Simulation summary

Compound, Symmetry, Theory, Polycrystalline transverse sound velocity [km s⁻¹], Debye temperature from elastic constants [K]
ordered Sn₀.₂₅Ge₀.₇₅, #115, PBE, 2.558, 281.3